{"formula": "the reaction RhCl(PF3)2* + Al* → Rh(PF3)2* + AlCl* on Rh(211)", "xc": "harmonic transition-state theory on rev-vdW-DF2", "remark": "this method missed its lab check on barriers; the barrier may be far too high, as the path may not begin at the reactant's lowest pose; the path may not begin at the reactant's pose; further bonds break past the saddle", "log10 of the backward rate constant in s⁻¹ (300 °C, per site at unit coverages)": 1.2}
{"formula": "baddeleyite-type HfO2", "case": "pair made of In replacing Hf and Ta replacing Hf, charge +1, spin 1/2, about C1 symmetry, nucleus: O with 3 Hf at 2.04 to 2.19 Å, 2.7 Å from the atom with the most spin", "xc": "PBEsol on HSE06 geometries", "remark": "the sign means little, as η is near 1", "quadrupole coupling eQVzz/h of ¹⁷O [MHz]": -1.55}
{"formula": "Mg_3/hydroxylated α-Al2O3(0001) with 15.3 μ-OH per nm²", "case": "putative global minimum, unreacted with the surface", "xc": "DFT-PBEsol", "remark": "the same calculation in r2SCAN+rVV10 missed its lab check; may include a change of the surface itself", "binding energy per atom against isolated adatoms (positive if bound) [eV]": 0.31, "energy to detach one atom as an isolated adatom [eV]": 0.87, "energy per atom relative to the bulk metal [eV]": 0.99, "binding energy per atom against free atoms (positive if bound) [eV]": 0.73}
{"formula": "Si-N bond-breaking reaction in wet etching of silicon nitride by aqueous F⁻ (cluster model SiF3-NHSiH3)", "case": "6 additional explicit H₂O, etchant at 1 mol L⁻¹, associative reaction path", "xc": "ωB97M-V/SMD//B3LYP-D4", "remark": "this method missed its lab check", "electronic energy of the third intermediate relative to the separated reactants (adduct) [kJ/mol]": -80.4, "electronic energy of the fourth transition state relative to the separated reactants (2 H transfers) [kJ/mol]": -76.4, "electronic energy of the fourth intermediate relative to the separated reactants (adduct) [kJ/mol]": -136.8, "electronic energy of the fifth transition state relative to the separated reactants (Si-N breaks) [kJ/mol]": -102.8, "electronic energy of the product complex relative to the separated reactants [kJ/mol]": -113.5}
{"formula": "rutile O2Sn", "sg": "P42/mnm", "case": "Fe replacing Sn, spin-polarized, total moment 3 μB at charge state +1 and 4 μB at charge state 0", "xc": "DD-r2SCAN", "transition level above valence band (+1/0) [eV]": 0.83, "transition level below conduction band (+1/0) [eV]": 3.15}
{"formula": "amorphous In-Ga-Zn oxide (In:Ga:Zn = 1:3:2)", "case": "O vacancy with one H 3.9 Å away (charge 0; as H on metal; the missing O was bonded to 2 Ga and 1 Zn; the metals nearest to the vacant site are Zn at 1.4 Å, Ga at 1.9 Å, Ga at 2.3 Å, Zn at 3.1 Å and Zn at 3.7 Å)", "xc": "DFT-HSE06", "remark": "not checked against measurements; a learned potential made the glass", "energy relative to the mean of the two neighbouring charge states (positive if this form is never stable) [eV]": 1.20}
{"formula": "reaction AlH(CH3)2* → Al(CH3)2* + H* on Al-terminated θ-CuAl2(001) precovered with 3.8 (Cp) per nm²", "case": "slab cell with a surface area of 1.83 nm²", "xc": "r2SCAN+rVV10//rev-vdW-DF2", "remark": "this method puts whole depositions too far uphill; the surface itself rearranges; an adsorbed state may be short-lived; the search may have missed a lower arrangement of the layer", "reaction energy (each species adsorbed separately) [eV]": 0.45}
{"formula": "amorphous indium-gallium oxide (2:1 In:Ga)", "case": "O atom (bonded to 3 In and 1 Ga; 3.24 Å from the defect) at an O vacancy (charge +2; the missing O was bonded to 2 In and 1 Ga; nearest metals Ga at 2.0 Å, In at 2.3 Å, In at 2.5 Å, Ga at 2.7 Å and In at 3.0 Å)", "xc": "DFT-r2SCAN", "remark": "not checked against measurements; a learned potential made the glass; without the cell's charged background, about 0.2 eV higher per unit of positive charge; with the core hole its sign may differ", "initial-state O 1s binding-energy shift (relative to its element's mean in the defect-free film) [eV]": 0.14, "initial-state O 1s binding-energy shift (relative to the same atom without the defect) [eV]": 0.15}